Calculations on Ti₃Hf₂CN₄ (R3m) ((0001) in-plane biaxial strain of -1%) with DFT (PBE) yield a lattice constant a of 3.086 Å, a lattice constant c of 38.13 Å, a density of 9.011 g/cm³, a mean distance to the nearest neighbour of 2.172 Å, a shortest distance from N to its first shell of neighbours of 2.141 Å and a longest distance from N to its first shell of neighbours of 2.277 Å.